Within DFT (PBE), neutral antisite nickel on the tin sublattice (10-fold site) in Zr2PtNiSn2 in R3m, No. 160 (24-site supercell) (remark: doubtful) is found to have a cell spin magnetic moment of 0.132 Bohr magnetons and a largest local magnetic moment (spin contribution) of 0.044 Bohr magnetons.